Simulation summary

Kr in Fm-3m, cubic (under 4 GPa) was studied in DFT-LDA, where its mean electron mass equals 0.33 m_e. In the lab, Kr (solid, Fm-3m) at ambient pressure shows an electron mass of 0.5 m_e (from Wannier series of methyl iodide impurity, impurity absorption spectra).
Zn2AgS4 in Fd-3m (on the lattice of Co2AgS4) was studied in GGA-PBEsol, where its density of states within about 0.4 eV of the Fermi level equals 0.650 states/eV per atom.
Within PBEsol+DMFT, Fe4Pd4Co5 in I4/m, tetragonal is found to have a calculated band gap of 0.0 eV.
Within rVV10, InNbCN in P-6m2 is found to have a density of states within about 0.2 eV of the Fermi level of 0.606 states/eV per atom.
Ra4SrTe5 in R-3m, rhombohedral (using the Ba4SrTe5 cell parameters) was studied in r2SCAN meta-GGA, where its mean distance to the nearest neighbour equals 3.480 Å and its mean distance from the Ra site to its 6 nearest neighbours equals 3.534 Å.
ordered In0.5Al0.5Bi in Cm, monoclinic was studied in MACE-MPA-0 (machine-learned potential), where its energy relative to the I-42d order equals 10.45 meV/atom.
Within PET-OMAD-S (machine-learned potential), Mg2Cd5STe6 in Cm, monoclinic is found to have a bulk modulus of 40 GPa.
Within Stillinger-Weber (force field), Hg2Cd4S3Se3 in P3m1, trigonal (biaxially strained by +0.8% in the (0001) plane) is found to have an energy relative to the unstrained cell of 1.222 meV/atom and a mean in-plane stress, positive in tension of 0.926 GPa.
Within r2SCAN+rVV10, beta-SnS in Cmcm, orthorhombic is found to have a calculated band gap of 0.3 eV. Experimentally, SnS (phase not stated) has a band gap of 1.1 eV (indirect, bulk).
Pb2ZnSnTe4 in P4/mmm, tetragonal (under 1 GPa) was studied in SOGGA, where its volume equals 29 Å³/atom.
Ti6Al2C in Fm-3m, cubic was studied in r2SCAN meta-GGA, where its net moment equals 0.3 μB/atom.
Within MACE-MPA-0 (machine-learned potential), chalcopyrite ZnGeAs2 (+0.8% axial strain in the [100] direction) is found to have an energy relative to the unstrained cell of 0.236 meV/atom and a uniaxial stress, positive in tension of 0.406 GPa.